{"compound": "a free-standing (101) film of 8 cation layers cut from polar orthorhombic (Pca21) HfO2", "system": "polar axis c, with 3 HCl taken up on each face per 36 Å² cell, faces named by its polarization as cut", "method": "LDA on r2SCAN+rVV10 geometries", "remark": "not checked against measurements; the film left that phase as it relaxed, and what it became depends on the search", "excess energy per surface area (mean of both faces, relative to the crystal and free HCl at 0 K) [J/m²]": -0.280, "energy relative to the bulk monoclinic (P21/c) phase and free HCl at 0 K [meV per cation]": -30.8, "energy change from the bare film (per HCl taken up, negative if favorable) [eV]": -1.882}